Calculated properties

ordered Ga0.5Al0.5BN2 (Amm2) by MACE-MPA-0+D3(BJ) (machine-learned potential) -> bulk modulus 232 GPa